Rb3YB2O6 [P-3m1]; r2SCAN+rVV10; magnetic moment: 0.0 Bohr magnetons per atom
ScNdGe [I4/mmm]; r2SCAN+rVV10 (remark: 4f moments left out); magnetic moment: 0.3 Bohr magnetons per atom
CuLaTe2 [P2_1/c]; r²SCAN; magnetic moment: 0.0 Bohr magnetons per atom
Ta3GaO9 [Pmma]; r²SCAN; magnetic moment: 0.0 Bohr magnetons per atom